First-principles data

Ag2CdGeSe4 (Pc, #7) by HSE06 hybrid DFT -> Young's modulus 41.1 GPa, shear modulus 15 GPa, bulk modulus 47 GPa, universal index of elastic anisotropy 0.24